Computed values

* LaBrCl2 [P21/m]: r2SCAN+rVV10 conduction-band effective mass 39.00 mₑ
* intermetallic V4Al5 [#12]: r2SCAN mean net atomic charge of V from Bader analysis 0.08 e, mean net atomic charge of Al from Bader analysis -0.06 e
* intermetallic ScZnInSn [#47]: r2SCAN heat of formation -0.34 eV atom⁻¹
* PdS6Br2 [#2]: r2SCAN+rVV10 electron effective mass mn* (density of states) 4.1 mₑ, NC (300 K) 2.1e+20 cm⁻³, energy difference between the first and second conduction bands 0.90 eV, mh 1.5 mₑ, valence band DOS mass 1.7 mₑ, hole effective density of states (Nv) at room temperature 5.4e+19 cm⁻³
* TlV2(P2O7)2 [P-1]: r2SCAN+U hole effective mass mh* at 13° to the [1−11] axis 5.4 mₑ, hole effective mass mh* at 25° to the [10−1] axis 9.2 mₑ, hole effective mass mh* at 23° to the [111] axis 12 mₑ
* Cu5Te2Se2 [C2/m]: r2SCAN volume per atom 20.3 Å³ per atom
* silver zinc indium sulfide AgZn3InS5 [#1]: r2SCAN elastic stiffness constant C11 125 GPa, elastic stiffness constant C12 45.0 GPa, elastic stiffness constant C13 46.0 GPa, elastic stiffness constant C22 105 GPa, elastic stiffness constant C23 55.2 GPa, elastic stiffness constant C33 107 GPa
* PbSnH2Cl8 [C2/m]: r2SCAN+rVV10 hole mass parallel to the c-axis 0.55 mₑ, hole effective mass along the b axis 4.1 mₑ, hole effective mass perpendicular to the bc plane 30 mₑ